With GGA-PBE, we obtain for a neutral Nb-on-Ta antisite in TaNbAl6 in P4/mmm (32-atom cell) a mean density of states in a window of roughly ±0.4 eV centred on EF of 0.166 states/eV per atom. With rev-vdW-DF2, we obtain for the (010) surface of orthorhombic LiInSe₂ (12.6-Å-thick slab) a conduction band minimum below the vacuum level of 4.38 eV. With HSE, we obtain for neutral Cd(Te) in zinc-blende CdTe in No. 216 (32-atom simulation cell) a M_tot per cell of 0.000 μ_B and a largest local magnetic moment (spin contribution) of 0.000 μ_B. Calculations on neutral Pᵢ in Al₂BP₃ in No. 119 (30-atom simulation cell) with GGA-PBEsol yield a M_tot per cell of 0.926 μ_B and a largest local magnetic moment (spin contribution) of 0.177 μ_B. Calculations on VTaC₂ in No. 123 with PET-OMat-S (machine-learned potential) yield a B0 of 299 GPa. Calculations on Pb(Al) (site 2 of 4) in ordered AlSe₀.₇₅S₀.₂₅ in No. 156 ((0001)-oriented, in-plane biaxial strain of +3%, 1 of 16 sites doped) with PBE+D3(BJ) yield a ΔE_sub of 1.86 eV. Calculations on neutral V(Zr) in A15 Zr₃Au (32-atom simulation cell) with GGA-PBE yield a mean outward relaxation of the nearest neighbours around the defect of -0.040 angstrom and a maximum atomic displacement in the host lattice of 0.366 angstrom. Calculations on ordered Sn₀.₂₅Ge₀.₇₅Se₀.₁₂₅S₀.₈₇₅ in No. 8 with PBE0@PBE yield a theoretical Eg of 2.00 eV. Calculations on Na4MgTe2Cl2 in I4/mmm with r²SCAN yield an elastic tensor component C13 of 17.45 GPa, an elastic tensor component C33 of 37.40 GPa, an elastic tensor component C44 of 13.64 GPa, an isotropic Poisson ratio (VRH) of 0.269, a polycrystalline longitudinal elastic wave velocity vl of 3.936 km/s and a polycrystalline transverse sound velocity of 2.211 km/s. With r2SCAN+D3(BJ), we obtain for the (010) surface of Al₃NPSb in No. 8 (7.3-Å-thick slab) (remark: doubtful: it includes the strain energy of another functional's geometry) a surface formation energy of 0.73 J/m^2. With GGA-PBE, we obtain for the (11-20) surface of PbSb₂O₆ in No. 162 (5.4-Å-thick slab) a surface formation energy of 0.77 J/m^2. Calculations on the (101) surface of CuO in No. 131 (7.6-Å-thick slab) with vdW-DF-cx yield a mean density of states in a window of roughly ±0.2 eV centred on EF of 0.696 states/eV per atom. As measured, the (110) surface of GaSb (F-43m) has an electron affinity of 4.06 eV (single crystal, (110) face, photoelectric threshold minus gap). With PBE+D3, we obtain for the (110) surface of cubic GaSb (8.8-Å-thick slab) a conduction band minimum below the vacuum level of 4.02 eV. When In0.5Ga0.5As (alloy, F-43m) is measured, the band gap is 0.72 eV (polycrystal, 300 K, direct, n = 5e16 to 2.5e18 cm-3, photoconductivity). With HSE, we obtain for CuAu-I ordered In₀.₅Ga₀.₅As a theoretical Eg of 0.69 eV. With GGA-PBEsol, we obtain for Ge(Ga) in ordered InGa₀.₅Al₀.₅O₃ in No. 146 (1 in every 4 substituted) a theoretical widest gap in the density of states around EF of 1.790 eV and a theoretical energy gap between occupied and unoccupied states of 0.000 eV. With GGA-PBEsol, we obtain for NbVN₂ in No. 174 a mean density of states in a window of roughly ±0.4 eV centred on EF of 0.176 states/eV per atom.